Calculated properties

With the study of doping limits (r2SCAN, against HSE06's band edges), we obtain for Ag2MgSiTe4 (space group I-4) an E$_{pin}$(p-type) − E$_{VBM}$ of 0.22 eV, an n-type doping limit below the conduction band minimum of 0.95 eV and a minimum of the electron and hole doping limits of 0.22 eV.
Calculations on hexagonal Co$_2$SbTe (20-21) (space group P-6m2) (alternative termination) with r2SCAN+rVV10 yield a γ$_{surf}$ of 1.12 J/m².
With r2SCAN+rVV10, we obtain for orthorhombic RbNd$_2$CuS$_4$ (space group Cmcm) (remark: 4f moments left out) a magnetization M of 0.00 μB per atom.
With r2SCAN+rVV10, we obtain for rhombohedral GaVF$_6$ (01-12) (space group R-3) an electron affinity (semilocal DFT) of 6.43 eV and a semilocal ionisation potential IP = E$_{vac}$ − E$_V$ of 7.57 eV.
With r2SCAN+rVV10, we obtain for monoclinic La$_6$Ga$_{11}$TaO$_{28}$ (11-2) (space group C2) (atoms: as cut) a semilocal ionisation potential IP = E$_{vac}$ − E$_V$ of 5.84 eV and an electron affinity (semilocal DFT) of 1.59 eV.
Calculations on the (001) surface of LiMgAlSe3 (space group Cc) with r2SCAN meta-GGA (remark: perhaps lowered by a distortion) yield a γ$_{surf}$ of 0.58 J/m².
Calculations on orthorhombic CuAsTe (010) (space group Pnma) with GGA-PBEsol yield an electron work function of 4.83 eV.
With r2SCAN meta-GGA, we obtain for orthorhombic TiNi$_6$Zn$_5$ (space group Cmmm) a bulk modulus of 171 GPa.
With r2SCAN meta-GGA, we obtain for interstitial Co in Ti2WPd (space group P4/mmm) an interstitial cobalt binding energy of -2.86 eV, a relaxation volume Ω$_{rel}$ of an interstitial cobalt atom of 14.8 Å3 and a total magnetic moment of the cell with one extra Co atom relative to the pristine cell of 0.00 Bohr magnetons.
With r2SCAN meta-GGA, we obtain for hexagonal Sc$_3$TaN$_4$ (space group P6$_3$/mmc) a bulk modulus of 252 GPa.
Calculations on monoclinic La$_3$AgSn$_3$ (space group C2/m) with r2SCAN meta-GGA yield a magnetization M of 0.00 μB per atom.
Calculations on the (103) surface of tetragonal BaNi2As2 (space group I4/mmm) (no spin) with r2SCAN meta-GGA yield an electron work function of 3.56 eV.
With RPBE, we obtain for rhombohedral Sc$_2$Ag$_2$Zn$_{15}$ (0001) (space group R-3m) (remark: relaxed again to a volume 8% larger than its try's) a RPBE ΔE$_{ads}$(*C) of 2.13 eV.
Calculations on tetragonal titanium diantimonide (211) (space group I4/mcm) with r2SCAN+rVV10 yield an electron work function of 4.44 eV.
With r2SCAN meta-GGA, we obtain for hexagonal KZnP (space group P6$_3$/mmc) (elements: metals) a minimum site-exchange energy of two unlike atoms of 3.56 eV.
Calculations on orthorhombic copper germanium selenide (space group Imm2) with r2SCAN, Reuss's bound at 300 K yield a Reuss bulk modulus K$_R$ at 300 K (r2SCAN) of 64.4 GPa.
Calculations on the (11-21) surface of Hf3Os3GeAs2 (space group P-62m) with r2SCAN meta-GGA yield a γ$_{surf}$ of 1.50 J/m².
Calculations on interstitial oxygen in tetragonal BaMg$_6$Ge$_2$ (space group P4/mmm) with r2SCAN meta-GGA yield an interstitial oxygen binding energy of 4.69 eV, a relaxation volume Ω$_{rel}$ of an interstitial oxygen atom of -0.2 Å3 and a total magnetic moment of the cell with one extra O atom relative to the pristine cell of 0.00 Bohr magnetons.
Calculations on cubic In$_3$GaSb$_4$ (space group P-43m) with r2SCAN+rVV10 yield a mass density of 5.66 g cm⁻³, an energy relative to the most stable decomposition products of 12 meV/atom and a cohesive energy of 2.96 eV atom⁻¹.
Calculations on monoclinic MgVSi$_2$O$_6$ (space group C2/c) with r2SCAN+U yield a magnetization M of 0.00 μB per atom.
Calculations on Ca5Zr3F22 (space group P21212) with r2SCAN meta-GGA yield a bulk modulus of 92 GPa.
With RPBE, we obtain for monoclinic V$_5$Se$_4$S$_4$ (110) (space group C2/m) (slab: large) a RPBE ΔE$_{ads}$(*H) of 0.28 eV.
With HSE06 hybrid DFT, we obtain for Rb3SrNb4(PO4)8 (space group Cm) a cell volume per atom of 15.9 A^3/atom.
Calculations on orthorhombic Ba$_4$InSbO$_8$ (space group Cmmm) with r2SCAN+rVV10 yield a calculated electronic band gap of 3.36 eV.
With r2SCAN meta-GGA, we obtain for orthorhombic YPd (space group Cmcm) a magnetization M of 0.00 μB per atom.
With r2SCAN meta-GGA, we obtain for the (101) surface of NdVO4 (space group I41/amd) (remark: 4f levels left out) an ionization potential (IP) of 5.46 eV.
Calculations on monoclinic Ca$_7$AgV$_8$O$_{16}$ (13-1) (space group C2) with r2SCAN meta-GGA yield a γ$_{surf}$ of 1.07 J/m².
With r2SCAN meta-GGA, we obtain for interstitial He in Ti3N2 (space group R-3c) an interstitial helium binding energy of -2.86 eV, a relaxation volume Ω$_{rel}$ of an interstitial helium atom of 3.2 Å3 and a total magnetic moment of the cell with one extra He atom relative to the pristine cell of 0.00 Bohr magnetons.
With r2SCAN+rVV10, we obtain for orthorhombic SrZnSnSe$_4$ (space group Fdd2) a mass density of 5.00 g cm⁻³, an energy relative to the most stable decomposition products of 13 meV/atom and a cohesive energy of 3.65 eV atom⁻¹. In the lab, SrZnSnSe4 (orthorhombic) shows a density of 5.009 g/cm³ (X-ray density).
With r2SCAN+rVV10, we obtain for tetragonal In$_2$BiSb (102) (space group I-42d) a γ$_{surf}$ of 0.49 J/m².
Calculations on orthorhombic KPtGe$_2$ (space group Cmcm) with r2SCAN meta-GGA yield a modulus of rigidity (G) of 17 GPa and a Young's modulus of elasticity of 46 GPa.
Calculations on γ-tantalum oxide nitride with r2SCANh yield a magnetization M of 0.00 μB per atom.